Computed values

HSE06-D3(BJ)//r2SCAN+rVV10 predicts that a neutral P atom on N's site in clean InN(0001)-2×2 with In adatoms (1.30 nm² cell) (remark: r2SCAN+rVV10 missed its lab check; its electronic state is in doubt) has a 6th-to-2nd-layer segregation energy, negative when segregation is favoured of -0.64 eV.